Simulation summary

the Boltzmann equation for a metal (r2SCAN, scaled by Ziman's formula, with PBEsol's spin-orbit correction) run on MgNi2Sb [Fm-3m] finished: phonon-limited resistivity at 77 K by Ziman's formula in r2SCAN, with any correction for spin-orbit coupling = 4.17 μΩ cm
r2SCAN+rVV10 run on tetragonal Pt₇InSb₂ [I4/mmm, #139] finished: magnetic moment = 0.00 μB/atom